## RuO4 on amorphous InGaZnO4 with 6.9 OH/nm², intact molecule, surface coverage 0.86 nm^-2
r²SCAN+rVV10 results
remark: one small patch, and a learned potential made the glass; the surface is metastable, as it has a lower form
shortest Ru_ads–O_surf bond distance: 2.38 Å
length of the shortest O-H···O H-bond, measured from the surface H atom to the acceptor: 1.82 Å
largest-magnitude change in Ru-O bond length on adsorption (signed): 0.024 Å